a free-standing (110) film of 2 cation layers cut from rutile (P42/mnm) SnO2, bare
functional: r²SCAN+rVV10
remark: this method missed its lab check
surface relaxation of the metal-layer spacing d_1,2 compared with the bulk crystal (first layer outermost, mean of both surfaces): 2.7 %

substrate-free film of 10 cation planes cut parallel to (110) from a halite-type AlN crystal (Fm-3m), 2×2 supercell, 5 H$_2$O adsorbed on each surface per 46 Å² cell
functional: r²SCAN+rVV10
remark: not checked against measurements
surface relaxation of the metal-layer spacing d_1,2 compared with the bulk crystal (first layer outermost, mean of both surfaces): 1.2 %
surface relaxation of the metal-layer spacing d_2,3 compared with the bulk crystal (first layer outermost, mean of both surfaces): -0.1 %
surface relaxation of the metal-layer spacing d_3,4 compared with the bulk crystal (first layer outermost, mean of both surfaces): 0.2 %
surface relaxation of the metal-layer spacing d_4,5 compared with the bulk crystal (first layer outermost, mean of both surfaces): -0.1 %
surface relaxation of the metal-layer spacing d_5,6 compared with the bulk crystal (first layer outermost, mean of both surfaces): 0.1 %

a free-standing (001) film of 8 cation layers cut from polar orthorhombic (Pca21) Hf0.5Zr0.5O2, polar axis c, Hf and Zr in alternate planes, in-plane lattice relaxed, with areas as cut, bare, faces named by its polarization as cut
functional: r²SCAN+rVV10
remark: this method missed its lab check; the film left that phase as it relaxed, and what it became depends on the search
bulk-referenced out-of-plane strain between cation planes 1 and 2 (labeled from the face with positive bound polarization charge): 4.1 %
bulk-referenced out-of-plane strain between cation planes 2 and 3 (labeled from the face with positive bound polarization charge): 5.9 %
bulk-referenced out-of-plane strain between cation planes 3 and 4 (labeled from the face with positive bound polarization charge): 4.2 %
bulk-referenced out-of-plane strain between cation planes 4 and 5 (labeled from the face with positive bound polarization charge): 5.3 %
bulk-referenced out-of-plane strain between cation planes 5 and 6 (labeled from the face with positive bound polarization charge): 4.2 %
bulk-referenced out-of-plane strain between cation planes 6 and 7 (labeled from the face with positive bound polarization charge): 5.9 %

free-standing α-Al$_2$O$_3$(10-10) slab (corundum, R-3c) with 12 cation layers, indices w.r.t. 4.8×4.8×13.0 Å cell, O swapped for 2 F on both sides, 2× per side per 62 Å²
functional: r²SCAN+rVV10
remark: not checked against measurements
surface relaxation of the metal-layer spacing d_1,2 compared with the bulk crystal (first layer outermost, mean of both surfaces): -3.1 %
surface relaxation of the metal-layer spacing d_2,3 compared with the bulk crystal (first layer outermost, mean of both surfaces): 3.8 %
surface relaxation of the metal-layer spacing d_3,4 compared with the bulk crystal (first layer outermost, mean of both surfaces): -1.5 %
surface relaxation of the metal-layer spacing d_4,5 compared with the bulk crystal (first layer outermost, mean of both surfaces): 0.6 %
surface relaxation of the metal-layer spacing d_5,6 compared with the bulk crystal (first layer outermost, mean of both surfaces): -0.4 %
surface relaxation of the metal-layer spacing d_6,7 compared with the bulk crystal (first layer outermost, mean of both surfaces): 0.3 %

freestanding ZrO$_2$ membrane with (010) faces and 5 cation layers, derived from the polar oIII polymorph (Pca2_1), uncapped clean surfaces, c-axis polar
functional: r²SCAN+rVV10
remark: this method missed its lab check; it may have no barrier to the lower form; only metastable
relative change in interlayer spacing from the bulk value for cation layers 1 and 2 (layer 1 at the face with the higher vacuum level): -1.4 %
relative change in interlayer spacing from the bulk value for cation layers 2 and 3 (layer 1 at the face with the higher vacuum level): 8.0 %
relative change in interlayer spacing from the bulk value for cation layers 3 and 4 (layer 1 at the face with the higher vacuum level): 0.1 %
relative change in interlayer spacing from the bulk value for cation layers 4 and 5 (layer 1 at the face with the higher vacuum level): -3.2 %

free-standing GeO$_2$(110) thin film (rutile, P42/mnm, 4 cation layers), 2×1 surface cell, 36 Å², top and bottom faces each with 1 substitutions of 2 F for one O
functional: r²SCAN+rVV10
remark: not checked against measurements
surface relaxation of the metal-layer spacing d_1,2 compared with the bulk crystal (first layer outermost, mean of both surfaces): 0.7 %
surface relaxation of the metal-layer spacing d_2,3 compared with the bulk crystal (first layer outermost, mean of both surfaces): 0.1 %